DFT results

crystal  space group  functional  formation enthalpy [eV per atom]
Cr<sub>5</sub>Mn<sub>6</sub>V  Cmmm  r2SCAN  -0.04